Simulation summary

| formula | symmetry | case | functional | result |
|---|---|---|---|---|
| (100)-oriented orthorhombic perovskite NaOsO3 surface | - | thickness t = 10.7 Å | GGA-PBEsol | density of states within about 0.4 eV of the Fermi energy 0.431 states/eV per atom |
| tetragonal TiFePt14 intermetallic | P4/mmm, #123 | point defect V_Pt^{0} (site 5 of 5), periodic cell with 32 atoms | vdW-DF-cx | density of states within about 0.4 eV of the Fermi energy 1.051 states/eV per atom; spin polarization around the Fermi energy -2.22 %; net μ_spin per cell 8.583 μ_B; max. atomic spin moment ms 3.222 μ_B |